First-principles data

interstitial O at the coincidence interface of Si-terminated NiSi2(111) with O-terminated α-quartz SiO2(0001), most stable interstitial site, one solute atom per 0.88 nm², matched at 7:4 surface cells, rotated by 19.1°, SiO2 strained by 2.4% and 2.4%; DFT-r2SCAN (remark: not checked against measurements; an idealized interface, with no sites tried inside the SiO2; the partner has distorted; may depend strongly on the coverage); segregation energy relative to an interstitial site in bulk NiSi₂ (negative = favourable): -3.68 eV